Simulation summary

formula & symmetry & functional & electronic DOS in a window of about ±0.2 eV centered on the Fermi energy [states/eV per atom] \\
\hline
rhombohedral ordered PbGe$_{0.75}$Sn$_{0.25}$ & R3m & vdW-DF3-opt1 & 0.197 \\